Computed values

Task: estimate the r2SCAN+rVV10 result for Bi2O2BrCl [P4mm].
Answer: formation energy from the elements -1.40 eV per atom